## MgSb2O4 in P42/mbc, N on O's site, site 8g at 0.18 0.68 0.25
r2SCAN with HSE06 band edges results
E(0/-1) - E_VBM: 1.34 eV
E_CBM - E(0/-1): 2.08 eV

## C₄H₄N₄O₂Zn in P2₁/c, (102̄) face, outermost layer H, subsurface O, from the bulk band edges
r2SCAN+rVV10 results
electron affinity (EA): 2.15 eV

## maricite-type VMgAgO₄, (100) face, outermost layer half a layer of Mg, subsurface 3 O
DFT-r2SCAN results
surface energy: 0.90 J/m^2

## Zn₂Ba in C2/c, (110) face, outermost layer Ba, subsurface Zn
DFT-r2SCAN results
electron work function: 2.00 eV

## Ca3AsN in Pnma, O on As's site, in the growth that favours it most
r2SCAN with HSE06 band edges results
ΔHf (EF = E_VBM + Eg/2): 1.90 eV

## monoclinic ZrO2 in P21/c, Ga on Zr's site next to Ta on Zr's site
DFT-r2SCAN results
remark: some electrons of Ga_Zr–Ta_Zr(-3) may be the host's own
metastable E(-2/-3) - E_VBM: 4.58 eV

## C₂₀H₃₂CdN₄O₆S₂ in P1̄, (110) face, outermost layer OH₂, subsurface OH₂ and CH
r2SCAN+rVV10 results
calculated electronic band gap of the surface: 3.08 eV

## Cu2InAlSe4 in I-4, (110) surface, ending in Se over CuAl, from the bulk band edges
DFT-HSE06 results
electron affinity (EA): 4.42 eV

## AlPt₅P in P4/mmm, (101) face, outermost layer half a layer of Pt, subsurface Pt and Pt
DFT-r2SCAN results
surface energy: 1.82 J/m^2

## Zn2TaN3 in Cmc21, Zn on Ta's site
r2SCAN with HSE06 band edges results
number of unpaired spins in charge state +3: 0.00
number of unpaired spins in charge state +2: 1
number of unpaired spins in charge state +1: 0.00
number of unpaired spins in charge state -1: 0.00
number of unpaired spins in charge state -2: 1
number of unpaired spins in charge state -3: 0.00

## spinel magnesium gallate, (110) face, outermost layer half a layer of Ga, subsurface O, from the bulk band edges
DFT-r2SCAN results
ionization potential (IP): 7.06 eV

## zirconium disilicide in Cmcm, dilute Cr dopant
DFT-r2SCAN results
remark: it replaces Zr
enthalpy of solution at saturation: 1.75 eV
volume change: -5.9 Å³ per solute atom
impurity moment μ_imp: 3.0 μ_B

## La2O3, Ag migration by the interstitial mechanism, hexagonal, charge +1
RPA+ on HSE06's orbitals results
remark: this method missed its lab check
barrier height for (0 0 1) in-plane migration: 1.05 eV

## YBO₂Se in Cmc2₁, v_Se defect
r2SCAN with HSE06 band edges results
remark: further charges may be stable
E_ZPL (electron capture, initial charge +2): 1.74 eV
Franck–Condon relaxation energy on electron trapping by the +2 charge state: 0.63 eV
mean phonon energy of the q → q − 1 electron-capture transition with q = +2: 32 meV
lower bound on the electron–phonon coupling strength (Huang–Rhys S) for electron capture at defect charge +2: 19.7
classical barrier for electron capture by multiphonon emission at a center of charge +2: 0.49 eV
luminescence band maximum for radiative capture of an electron by the defect with charge +2: 1.11 eV

## Ge(SeO3)2 in P21/c, Ge vacancy, in the growth that favours it most
r2SCAN with HSE06 band edges results
defect formation energy ΔHD,q (q = -2, EF = EV): 11.25 eV
defect formation energy ΔHD,q (q = -3, EF = EV): 14.06 eV
defect formation energy ΔHD,q (q = -4, EF = EV): 17.87 eV

## HfZrO4 in Pc, F on O's site next to W on Hf's site, an ordered alloy
DFT-HSE06 results
remark: shallow levels aren't counted
max. stable charge state: 3 e

## PdGe2 in Fm-3m, (110) surface, ending in half a plane of PdGe2 over PdGe2
DFT-r2SCAN results
Δz of surface Pd (positive away from the slab center): -0.39 angstrom
Δz of surface Ge (positive away from the slab center): -0.23 angstrom

## calcium diselenite in Pbca, v_Ca defect
r2SCAN with HSE06 band edges results
E(-1/-2) - E_VBM: 1.84 eV
E_CBM - E(-1/-2): 3.06 eV

## Cu₂La₂CaO₆ in I4/mmm, (101) face, outermost layer CuO, subsurface O
DFT-r2SCAN results
m_loc of the uppermost Cu sites: 0.49 μ_B

## PdCeAs in P6₃/mmc, (101̄0) face, outermost layer PdAs, subsurface 2 Ce
DFT-r2SCAN results
Δz of surface Pd (positive away from the slab center): -0.12 angstrom
Δz of surface As (positive away from the slab center): -0.11 angstrom

## cubic magnesium stannide, Hᵢ defect, at the chemical potential limit most favorable to the defect
r2SCAN with HSE06 band edges results
remark: further charges may be stable
defect formation energy ΔHD,q (q = +1, EF = EV): 1.69 eV
defect formation energy ΔHD,q (q = -1, EF = EV): 1.92 eV

## bixbyite yttria, Sc–vacancy pair moving on the Y sublattice, 3- charge state
DFT-r2SCAN results
energy barrier for three-dimensional migration: 2.70 eV
highest saddle-point energy for solute jumps: 2.70 eV

## y-yttrium pyrosilicate, (001) face, outermost layer half a layer of Y, subsurface O and 2 O
DFT-r2SCAN results
calculated electronic band gap of the surface: 3.92 eV

## Pd₄Sb in I4/m, (101) face, outermost layer Pd, subsurface Pd and Sb
DFT-r2SCAN results
electron work function: 4.56 eV

## Al₄BaO₇ in Pnma, N_O defect, Wyckoff 8d, x = 0.19, y = 0.53, z = 0.15, optimal growth conditions for forming this defect
r2SCAN with HSE06 band edges results
defect formation energy ΔHD,q (q = +3, EF = EV): -1.18 eV
defect formation energy ΔHD,q (q = +2, EF = EV): -0.52 eV
defect formation energy ΔHD,q (q = 0, EF = EV): 2.31 eV
defect formation energy ΔHD,q (q = -1, EF = EV): 4.75 eV

## AlIn₂Sb₃ in I4̄m2, (116) face, outermost layer AlIn2Sb3, subsurface AlIn2Sb3, from the bulk band edges
r2SCAN+rVV10 results
ionization potential (IP): 4.79 eV

## Ni₃Se₄O₁₀Cl₂ in C2/m, (010) face, outermost layer 3 O, subsurface Ni, from the bulk band edges
r2SCAN+U results
electron affinity (EA): 3.31 eV

## alpha-aluminium fluoride, Be_Al defect
r2SCAN with HSE06 band edges results
remark: further charges may be stable
E(0/-1) - E_VBM: 3.73 eV
E_CBM - E(0/-1): 6.78 eV

## Y₄.₅Zr₁.₅FeSb₂ in P6̄2m, randomly mixed alloy
r2SCAN+rVV10 results
formation enthalpy: -0.58 eV/atom

## PbCs₄O₄ in P2₁/c, (100) face, outermost layer Cs, subsurface Cs and O
r2SCAN+rVV10 results
tensile surface stress τ averaged over in-plane directions: 0.6 N/m

## HgMg₃Se₄ in P4̄3m, Hᵢ defect, at the chemical potential limit most favorable to the defect
r2SCAN+rVV10 with HSE06 band edges results
defect formation energy ΔHD,q (q = +1, EF = EV): 0.07 eV
defect formation energy ΔHD,q (q = -1, EF = EV): 3.81 eV

## AlSiO₃ in P3̄1m, C_O defect
r2SCAN with HSE06 band edges results
number of unpaired spins in charge state +2: 0.00
number of unpaired spins in charge state +1: 1
number of unpaired spins in charge state 0: 0.00
number of unpaired spins in charge state -1: 1
number of unpaired spins in charge state -2: 0.00